First-principles data

| Compound | Space group | System | Method | Remark | γ$_{surf}$ [J/m2] |
|---|---|---|---|---|---|
| tetragonal Sc$_{2}$AgGa (110) surface | P4/mmm, No. 123 | 7.0 Å film | DFT (LDA) | doubtful: it includes the strain energy of another functional's geometry | 1.43 |
| CdHg2STe2 | Cmc21 | (100) surface, 13.3 Å film | DFT (r2SCAN) | - | 0.12 |
| rhombohedral NiGaO$_{3}$ (110) surface | R$\bar{3}$, No. 148 | 8.0 Å film | hybrid DFT (HSE06) | doubtful: it includes the strain energy of another functional's geometry | 1.14 |
| rhombohedral ordered Mg$_{0.8}$Zn$_{0.2}$Se (11$\bar{2}$0) surface | R3m, No. 160 | 4.1 Å film | DFT (LDA) | doubtful: it includes the strain energy of another functional's geometry | 0.52 |
| hexagonal SrPtZn (10$\bar{1}$0) surface | P$\bar{6}$2m, No. 189 | 6.3 Å film | r2SCAN+SOC | - | 0.90 |
| orthorhombic TaNb$_{2}$Ru$_{5}$ (100) surface | Pbam, No. 55 | 8.1 Å film | DFT (r2SCAN) | - | 2.99 |
| monoclinic CoAl$_{2}$Si$_{2}$ (010) surface | C2/m, No. 12 | 5.5 Å film | PET-OMat-S (machine-learned potential) | - | 1.30 |
| orthorhombic TiPdSi (001) surface | Pnma, No. 62 | 7.4 Å film | DFT-PBEsol | - | 2.49 |
| tetragonal Mg$_{3}$La$_{4}$Sc (110) surface | P4/mmm, No. 123 | 13.7 Å film | HSE12s | doubtful: it includes the strain energy of another functional's geometry | 0.88 |
| orthorhombic MoAl$_{2}$ (001) surface | Cmcm, No. 63 | 5.5 Å film | DFT (r2SCAN) | - | 2.41 |
| trigonal Y$_{3}$Sb$_{2}$Te (10$\bar{1}$0) surface | P$\bar{3}$m1, No. 164 | 11.2 Å film | BLYP | doubtful: it includes the strain energy of another functional's geometry | 1.14 |
| hexagonal CaCuSb (11$\bar{2}$0) surface | P6$_{3}$/mmc, No. 194 | 6.6 Å film | DFT-PBEsol | - | 1.03 |